Computed values

| Formula | Space group | Theory | Result |
|---|---|---|---|
| MoCaBa<sub>2</sub>O<sub>6</sub> | Fm-3m, cubic | PET-MAD-S 1.6 (machine-learned potential) | Hill-averaged shear modulus G<sub>H</sub> 66.29 GPa; Young's modulus E in the Hill approximation 167.0 GPa; C<sub>11</sub> 239.0 GPa; C<sub>12</sub> 54.49 GPa; C<sub>44</sub> 53.01 GPa; Poisson's ratio (Voigt–Reuss–Hill average) 0.260 |
| Mo<sub>2</sub>CuCo | P4/mmm, tetragonal | SevenNet-0 (machine-learned potential) | Hill-averaged shear modulus G<sub>H</sub> 40.52 GPa; Young's modulus E in the Hill approximation 116.4 GPa; C<sub>11</sub> 311.9 GPa; C<sub>12</sub> 276.5 GPa; C<sub>13</sub> 302.8 GPa; C<sub>33</sub> 449.5 GPa |
| NiCo<sub>4</sub>Lu | P-6m2, hexagonal | MACE-MPA-0 (machine-learned potential) | Hill-averaged shear modulus G<sub>H</sub> 66.23 GPa; Young's modulus E in the Hill approximation 175.2 GPa; C<sub>11</sub> 251.6 GPa; C<sub>12</sub> 134.1 GPa; C<sub>13</sub> 106.9 GPa; C<sub>33</sub> 286.4 GPa |
| Pb<sub>2</sub>RbPBr<sub>2</sub> | P-6m2, hexagonal | GGA-PBE | Hill-averaged shear modulus G<sub>H</sub> 12.70 GPa; Young's modulus E in the Hill approximation 32.97 GPa; C<sub>11</sub> 38.28 GPa; C<sub>12</sub> 20.82 GPa; C<sub>13</sub> 18.10 GPa |
| GaPb<sub>2</sub>SbO<sub>6</sub> | P4/mmm, tetragonal | GGA-PBE | Hill-averaged shear modulus G<sub>H</sub> 72.30 GPa; Young's modulus E in the Hill approximation 185.9 GPa; C<sub>11</sub> 266.6 GPa; C<sub>12</sub> 93.96 GPa; C<sub>13</sub> 92.65 GPa |
| MnKSb | P4/nmm, tetragonal | PET-OMat-S (machine-learned potential) | Hill-averaged shear modulus G<sub>H</sub> 13.05 GPa; Young's modulus E in the Hill approximation 33.05 GPa; Poisson's ratio (Voigt–Reuss–Hill average) 0.266; isotropic aggregate V<sub>P</sub> 3.254 km s⁻¹; transverse acoustic velocity v<sub>T</sub> in polycrystalline form 1.838 km s⁻¹; θ<sub>D</sub> from elastic constants 193.9 K |
| AlAuTe<sub>2</sub> | R-3m, rhombohedral | PET-OMAD-S (machine-learned potential) | Hill-averaged shear modulus G<sub>H</sub> 24.50 GPa; Young's modulus E in the Hill approximation 66.74 GPa; C<sub>11</sub> 115.8 GPa; C<sub>12</sub> 55.85 GPa; C<sub>13</sub> 70.03 GPa; C<sub>33</sub> 100.9 GPa |
| TaGaC<sub>2</sub> | P6<sub>3</sub>mc, hexagonal | SevenNet-l3i5 (machine-learned potential) | Hill-averaged shear modulus G<sub>H</sub> 59.15 GPa; Young's modulus E in the Hill approximation 164.2 GPa; C<sub>11</sub> 358.1 GPa; C<sub>12</sub> 234.7 GPa; C<sub>13</sub> 199.6 GPa; C<sub>33</sub> 262.5 GPa |